Simulation summary

crystal  case  theory  remark  ΔΦ$_{Bn}$ (top interface, vs. stoichiometric interface) [eV]
W/o-Hf$_{0.5}$Zr$_{0.5}$O$_{2}$/W stack in short circuit ((001)-oriented Pca2_1 film, (110)-oriented metal)  8 cation planes thick, ordered alloy, bcc W strained to fit the film, abrupt single-domain model, polarization counted from cubic fluorite, with W in place of all the outermost cations and 1 O added for each outermost cation at its top interface, polarized toward the top interface  PBEsol on r2SCAN+rVV10 geometries  not checked against measurements  -0.46